* A-type lanthana, O_i-O_i pair, charge -1, spin 1/2, about C1 symmetry, nucleus: La with 7 O at 2.32 to 2.78 Å, 4.81 Å from the atom with the most spin: PBEsol on HSE06 geometries (remark: this charge is never the stable one; the isotropic part lacks core polarization) ¹³⁹La isotropic hyperfine coupling constant 51.6 MHz, anisotropic ¹³⁹La hyperfine coupling constant b (A∥ = a + 2b) 11.9 MHz